DFT results

compound; system; theory; remark; diffusion cross section at 100 eV [Å²]; diffusion cross section at 300 eV [Å²]; diffusion cross section at 1000 eV [Å²]; diffusion cross section at 3000 eV [Å²]
two-atom system of uncharged Se and Rb in free space; lowest electronic state found, classical scattering by the repulsive part of the potential, by centre-of-mass energy; scalar-relativistic r2SCAN; not checked against measurements; 4.67; 2.80; 1.47; 0.774
two-atom system of uncharged P and Y in free space; lowest electronic state found, classical scattering by the repulsive part of the potential, by centre-of-mass energy; scalar-relativistic CCSD(T); "not checked against measurements; less sure, as one determinant describes the pair poorly"; 3.99; 2.35; 1.11; 0.529
two-atom system of uncharged Ti and Sn in free space; lowest electronic state found, classical scattering by the repulsive part of the potential, by centre-of-mass energy; scalar-relativistic Hartree-Fock; not checked against measurements; 4.74; 2.79; 1.44; 0.736
two-atom system of uncharged Cu and Zr in free space; lowest electronic state found, classical scattering by the repulsive part of the potential, by centre-of-mass energy; scalar-relativistic CCSD(T); "not checked against measurements; less sure, as one determinant describes the pair poorly"; 3.84; 2.42; 1.38; 0.735
isolated neutral O–O atom pair; lowest electronic state found, classical scattering by the repulsive part of the potential, by centre-of-mass energy; scalar-relativistic PBE0; "not checked against measurements; the basis may hold a barely bound electron too tightly"; 1.21; 0.695; 0.294; 0.101
two-atom system of uncharged Li and V in free space; lowest electronic state found, classical scattering by the repulsive part of the potential, by centre-of-mass energy; scalar-relativistic ωB97M-V; not checked against measurements; 1.54; 0.741; 0.295; 0.106
two-atom system of uncharged Al and La in free space; lowest electronic state found, classical scattering by the repulsive part of the potential, by centre-of-mass energy; scalar-relativistic LDA; not checked against measurements; 4.43; 2.46; 1.22; 0.579
two-atom system of uncharged Ni and Cd in free space; lowest electronic state found, classical scattering by the repulsive part of the potential, by centre-of-mass energy; scalar-relativistic PBE0; not checked against measurements; 4.30; 2.68; 1.44; 0.784
two-atom system of uncharged Zn and W in free space; lowest electronic state found, classical scattering by the repulsive part of the potential, by centre-of-mass energy; scalar-relativistic PBE0; not checked against measurements; 4.40; 2.80; 1.61; 0.909
two-atom system of uncharged Cr and Nb in free space; lowest electronic state found, classical scattering by the repulsive part of the potential, by centre-of-mass energy; scalar-relativistic PBE0; not checked against measurements; 3.51; 2.32; 1.33; 0.682
two-atom system of uncharged B and Y in free space; lowest electronic state found, classical scattering by the repulsive part of the potential, by centre-of-mass energy; scalar-relativistic r2SCAN; not checked against measurements; 2.42; 1.34; 0.596; 0.247
two-atom system of uncharged K and V in free space; lowest electronic state found, classical scattering by the repulsive part of the potential, by centre-of-mass energy; scalar-relativistic ωB97M-V; not checked against measurements; 3.36; 1.92; 0.956; 0.440